{"compound": "PSe₄Yb", "space_group": "P-1, #2", "method": "r²SCAN+rVV10", "enthalpy of formation [eV atom⁻¹]": -0.85}
{"compound": "MnO₆ScW", "space_group": "P4₂nm, #102", "method": "HSE06", "computed direct band gap [eV]": 2.79, "computed SOC-corrected band gap [eV]": 2.75}
{"compound": "Bi₂Na₃PSr₃", "space_group": "P-62m, #189", "method": "r²SCAN+rVV10 shifted to the HSE06 gap", "n_∞": 2.96, "high-frequency dielectric constant": 8.78, "refractive index at 589 nm": 3.78, "Δn(λ → ∞)": 0.028, "birefringence Δn at 589 nm": 0.865, "absorption threshold for vertical transitions at α = 1 μm⁻¹ [eV]": 1.47}
{"compound": "HfGe(BO3)2", "space_group": "R-3", "method": "r2SCAN", "energy separation between the two highest valence bands [eV]": 1.26}